* langbeinite-type K2Zn2Be3F12: r²SCAN electron density of states mass 0.60 m_e, effective density of conduction states at 300 K 1.2e+19 per cm³, distance to the next conduction band 1.24 eV, hole mass 6.7 m_e, hole density of states mass 14 m_e, effective density of valence states at 300 K 1.3e+21 per cm³
* K2Lu(CO3)(PO4) (P21/m): r²SCAN electron density of states mass 0.59 m_e, effective density of conduction states at 300 K 1.1e+19 per cm³, distance to the next conduction band 1.19 eV, hole mass 36 m_e, hole density of states mass 17 m_e, effective density of valence states at 300 K 1.7e+21 per cm³
* Fr4TlBr5 (I4): r2SCAN+rVV10 electron density of states mass 3.8 m_e, effective density of conduction states at 300 K 1.8e+20 per cm³, distance to the next conduction band 0.53 eV, hole mass 3.1 m_e, hole density of states mass 7.4 m_e, effective density of valence states at 300 K 5.1e+20 per cm³
* KCuBr2 (Cmcm): r2SCAN+rVV10 electron density of states mass 0.33 m_e, effective density of conduction states at 300 K 4.7e+18 per cm³, distance to the next conduction band 1.75 eV, hole mass 2.4 m_e, hole density of states mass 3.2 m_e, effective density of valence states at 300 K 1.5e+20 per cm³